{"compound": "In3AlP2As2", "space_group": "Pmm2", "system": "+3% biaxial strain in the (001) plane", "method": "PBE+D3(BJ)", "E_strained − E_unstrained [meV atom⁻¹]": 11.60, "average in-plane normal stress (+ tensile, − compressive) [GPa]": 2.384}